DFT results

| crystal | symmetry | system | functional | remark | result |
|---|---|---|---|---|---|
| vacancy-ordered double perovskite SnK₂Br₆ | Fm3̄m | biaxial ε_∥ = -1.6%, (001) plane | GGA-PBEsol | - | strain energy E_s 1.229 meV per atom; mean in-plane stress σ_∥ (positive = tensile) -0.356 GPa |
| monoclinic Zn₃HgS₂Se₂ | Cm | uniaxially strained by +1.5% along [100] | Stillinger-Weber (force field) | - | cell volume per atom 22.7 A^3/atom |
| tetragonal YSi₂TaO₈ | I4̄ | - | MACE-MPA-0 (machine-learned potential) | - | incompressibility 202 GPa |
| trigonal NbTi₅C₃N₃ | P3m1 | - | r²SCAN | - | D(E) averaged from about 0.4 eV below to about 0.4 eV above E_F 0.322 states/eV per atom |
| cubic TiSnBa₂O₆ | Fm3̄m | - | GGA-PBE | - | ρ 6.490 g/cm3; average nearest-neighbour interatomic distance 2.186 Å; cell parameter a 8.192 Å; d_min(Sn–any atom) 2.101 Å |
| tetragonal TaSbS₅ | I4mm | - | SevenNet-l3i5 (machine-learned potential) | - | cell volume per atom 37.7 A^3/atom |
| tetragonal ordered Sc₀.₅In₀.₅N | P4/mmm | - | HSE | - | calculated E_g (direct) 2.068 eV |
| TiMoCN | R3m | - | SevenNet-0 (machine-learned potential) | - | lowest optical phonon frequency at Γ (imaginary shown as negative) 44.92 1/cm |
| trigonal YLuO₃ | P3m1 | - | GGA-PBEsol | - | harmonic mean of the directional hole effective masses 0.853 m₀; G_H 49.47 GPa; Young's modulus E in the Hill approximation 134.2 GPa; stiffness matrix element C11 261.4 GPa; stiffness matrix element C12 151.2 GPa |
| cubic PdNi | Pm3̄m | P = 1.5 GPa | GGA-PBE | doubtful | D(E) averaged from about 0.2 eV below to about 0.2 eV above E_F 1.418 states/eV per atom |
| tetragonal In₂Na₃F₅ | I4/mmm | - | GGA-PBEsol | - | E_form -2.23 eV per atom |
| fluorite CaF₂ | - | uniaxially strained by +1% along [001] | MACE-MPA-0 (machine-learned potential) | - | strain energy E_s 0.539 meV per atom; uniaxial tensile stress (negative in compression) 1.222 GPa |